pristine TiN(100) compared to amorphous Si$_{3}$N$_{4}$ bearing NH$_{2}$ (4.3 nm⁻²) and NH (4.3 nm⁻²), initial uptake of bis(ethylcyclopentadienyl)ruthenium after the inhibitor aniline (100 Pa; a full layer wherever it stays), precursor partial pressure 10 Pa
functional: transition-state theory on r2SCAN+rVV10 (no better than guessing on published processes)
remark: this method missed its lab check on sticking probabilities; first steps on ideal surfaces, not a film's selectivity; one patch of a glass that a learned potential made; the slab has a lower form; this approach missed its lab check on selectivity; uptake on Si3N4 is rough; uptake on TiN(100) may be too low
log10 of the uptake rate on TiN(100) over that on Si3N4 (150 °C): -8.5
log10 of the uptake rate on TiN(100) over that on Si3N4 (250 °C): -6.8
log10 of the uptake rate on TiN(100) over that on Si3N4 (350 °C): -5.6